CsRbPb2Br6 [P4/mmm]; PBE+D3(BJ); average electron effective mass 0.20 mₑ
Mg3Cd2O5 [I4/mmm]; GGA-PBE; average electron effective mass 0.21 mₑ
InGa2Al5N8 [P-42m]; GGA-PBE; average electron effective mass 0.24 mₑ
SnZr2SiO8 [P-42m], under 7.5 GPa; GGA-PBEsol; average electron effective mass 0.93 mₑ
BiInGa2O6 [R-3], ordered R-3 structure with 100% unlike-atom pairs; PBE+D3; average electron effective mass 0.75 mₑ
Ga8P3As5 [P2], -2.25% strain applied along the [100] axis; r2SCAN meta-GGA (remark: doubtful); average electron effective mass 0.17 mₑ
SbFeO2F2 [C2/c]; DFT-LDA (remark: doubtful); average electron effective mass 5.87 mₑ
Ge5Si7 [Pmm2]; rVV10 (remark: doubtful); average electron effective mass 0.28 mₑ